{"compound": "TiSeS", "space_group": "P3̄m1, #164", "system": "neutral S vacancy, 24-atom simulation cell", "method": "GFN1-xTB (tight binding)", "remark": "doubtful: it relaxed to a cell whose proportions differ from the given one's by over 8%", "N(E) within ~0.4 eV of EF [states/eV per atom]": 0.990}
{"compound": "NbSe2", "space_group": "P63/mmc", "method": "optB88-vdW", "remark": "doubtful", "N(E) within ~0.4 eV of EF [states/eV per atom]": 0.705}
{"compound": "InGa₂P₂Sb", "space_group": "P3m1, #156", "system": "neutral P vacancy (next to 4 Ga), 24-atom simulation cell", "method": "DFT (PBEsol)", "remark": "doubtful: the average over energy may be far from the value at the Fermi level itself, and can even change the other way", "N(E) within ~0.4 eV of EF [states/eV per atom]": 0.206}
{"compound": "Ta₂NbMo₄", "space_group": "Fmm2, #42", "system": "W-on-Mo substitution (site 3 of 4), doped with 25% tungsten", "method": "DFT (PBE)", "N(E) within ~0.4 eV of EF [states/eV per atom]": 0.656}
{"compound": "tetragonal Be₁₂Ti", "method": "DFT (PBE)", "N(E) within ~0.4 eV of EF [states/eV per atom]": 0.219}
{"compound": "stannite copper manganese tin sulfide", "space_group": "I4̄2m, #121", "system": "Br-on-S substitution, doped with 6.25% bromine", "method": "DFT (PBE)", "N(E) within ~0.4 eV of EF [states/eV per atom]": 0.204, "degree of spin polarisation around EF [%]": 2.66, "cell spin magnetic moment [μ_B]": 18.97, "largest on-site spin moment [μ_B]": 3.918}
{"compound": "yttrium monosulfide (YS)", "space_group": "Immm, #71", "method": "DFT (PBE)", "N(E) within ~0.4 eV of EF [states/eV per atom]": 0.416}
{"compound": "ZrV₂CN₂", "space_group": "P3m1, #156", "system": "S-on-N substitution (next to 3 V and 3 Zr), doped with 12.5% sulfur", "method": "optB88-vdW", "N(E) within ~0.4 eV of EF [states/eV per atom]": 0.486}
{"compound": "beta′-AgZn", "method": "DFT (PBEsol)", "N(E) within ~0.4 eV of EF [states/eV per atom]": 0.232}
{"compound": "BePbP2", "space_group": "R3m", "method": "DFT (PBEsol)", "N(E) within ~0.4 eV of EF [states/eV per atom]": 0.106}
{"compound": "TaMoS₄", "space_group": "P6̄m2, #187", "system": "ε_biaxial = -1.2%, strain plane (0001)", "method": "DFT-LDA", "remark": "doubtful", "N(E) within ~0.4 eV of EF [states/eV per atom]": 0.329}
{"compound": "vanadium diselenide (VSe₂)", "system": "ultrathin sheet, biaxial strain ε∥ = +1.6%", "method": "r2SCAN meta-GGA", "N(E) within ~0.4 eV of EF [states/eV per atom]": 0.466, "degree of spin polarisation around EF [%]": 54.28, "largest on-site spin moment [μ_B]": 1.107}